| compound | space group | functional | calculated direct gap E<sub>g</sub>,dir with spin-orbit coupling included [eV] |
|---|---|---|---|
| Cs2CeSe2I2 | I4/mmm | r2SCAN+rVV10 | 0.23 |